We ran HSE06 on CdBi₂O₆ (P-31m) and found that its calculated VBM–CBM gap is 1.29 eV.